With optB86b-vdW, we obtain for SbSO (space group I4/mmm, tetragonal) a density of states within about 0.2 eV of the Fermi level of 0.098 states/eV per atom. Calculations on W$_3$TaSSe$_7$ (space group Cm, monoclinic) with rev-vdW-DF2 yield a density of states within about 0.4 eV of the Fermi level of 0.293 states/eV per atom. With vdW-DF, we obtain for cinnabar (HgS) (space group P3221) (+3% shear strain between [1-100] and [11-20]) an electron effective mass of 0.44 m_e. In experiments on unstrained HgS (β, F-43m), the electron mass is 0.028 m_e. Calculations on SnSr$_2$O$_4$ (space group P4$_2$/ncm, tetragonal) (uniaxially strained by -0.5% along [001]) with r2SCAN meta-GGA yield a volume of 14.9 Å³/atom. Calculations on AlKSeTe (space group I2$_1$2$_1$2$_1$, orthorhombic) with DSH yield a calculated band gap of 3.97 eV. Calculations on Na$_2$CsPO$_4$ (space group I$\bar{4}$2m, tetragonal) with optB88-vdW (remark: doubtful) yield a hole mass (harmonic mean over directions) of 1.964 m_e. Calculations on AuPtTi (space group I4mm, tetragonal) with SevenNet-0 (machine-learned potential) (remark: without LO-TO splitting) yield a highest zone-center phonon of 163 cm-1. Calculations on OsHBr$_2$Cl$_4$ (space group C2/m, monoclinic) ((100) plane strained biaxially by -1%) with r2SCAN+D3(BJ) yield a magnetic moment of 0.38 μB/atom. Calculations on InLaCd$_2$Si (space group I4mm, tetragonal) with M06-SX yield a density of states within about 0.2 eV of the Fermi level of 0.379 states/eV per atom. With r2SCAN meta-GGA, we obtain for Al$_2$CdZr (space group P4/mmm, tetragonal) (using the ZrGaAl$_2$ cell parameters) an elastic constant C13 of 77.75 GPa, an elastic constant C33 of 239.4 GPa, an elastic constant C44 of 85.61 GPa, a Poisson's ratio (Hill average) of 0.243, a longitudinal speed of sound in a polycrystal of 6.469 km/s and a transverse speed of sound in a polycrystal of 3.768 km/s. With DFT (PBEsol), we obtain for ZnCa$_2$O$_3$ (space group P$\bar{3}$m1, trigonal) an elastic constant C33 of 228.6 GPa, an elastic constant C44 of 57.44 GPa, a Poisson's ratio (Hill average) of 0.340, a longitudinal speed of sound in a polycrystal of 6.684 km/s, a transverse speed of sound in a polycrystal of 3.293 km/s and an elastic Debye temperature of 478.7 K. With vdW-DF3-opt1, we obtain for Ti$_2$WTa$_3$C$_6$ (space group P$\bar{3}$m1, trigonal) (uniaxially strained by +0.5% along [11$\bar{2}$0]) a volume of 10.6 Å³/atom. With r2SCAN meta-GGA, we obtain for Ni$_2$Rh$_4$WTa (space group Amm2, orthorhombic) a density of states within about 0.4 eV of the Fermi level of 0.615 states/eV per atom. With HSEsol, we obtain for Rh$_2$MnMg (space group R$\bar{3}$m, rhombohedral) a magnetic moment of 0.00 μB/atom. With DFT (PBEsol), we obtain for AlNiPdHf (space group P$\bar{6}$m2, hexagonal) a reflectance at 589 nm of 41.15 %, a refractive index at 589 nm of 3.272, an extinction coefficient at 589 nm of 1.997, a refractive index at 193 nm of 1.551 and an extinction coefficient at 193 nm of 1.965. Calculations on Hf$_6$Si$_2$BC (space group C2/m, monoclinic) with r2SCAN meta-GGA yield a mean distance from the Hf site to its 2 nearest neighbours of 2.307 Å. Calculations on ZnBa$_2$P$_2$ (space group Cmc2$_1$, orthorhombic) with PET-OMAD-S (machine-learned potential) yield a volume of 28.9 Å³/atom. With r2SCAN meta-GGA, we obtain for Li8SnGeO8 (space group Amm2) (+4.5% shear strain between [010] and [001]) an electron effective mass of 0.61 m_e. Calculations on Zn$_3$STe$_2$ (space group P3m1, trigonal) with r2SCAN meta-GGA yield a volume of 25.5 Å³/atom. Calculations on SrO (space group P6$_3$/mmc, hexagonal) with rigid-ion Morse (force field) yield a bulk modulus of 57 GPa. Experiment gives SrO (rock salt, Fm-3m) a bulk modulus of 91.21 GPa (single crystal, 298 K, adiabatic, ultrasonic pulse). Calculations on CsKNaYCl6 (space group F-43m) with optB88-vdW yield a formation energy of -2.41 eV/atom. With PET-OMAD-S (machine-learned potential), we obtain for In$_2$Zr$_5$C$_3$ (space group R$\bar{3}$m, rhombohedral) (remark: without LO-TO splitting) a highest zone-center phonon of 589 cm-1. With DFT (PBEsol), we obtain for Bi$_6$OsO$_{12}$ (space group R$\bar{3}$, rhombohedral) (12 GPa) a density of states within about 0.4 eV of the Fermi level of 0.297 states/eV per atom. With DFT (PBEsol), we obtain for ReSTe (space group F$\bar{4}$3m, cubic) (uniaxially strained by +3% along [110]) an energy relative to the unstrained cell of 6.153 meV/atom and a uniaxial stress, positive in tension of 3.011 GPa.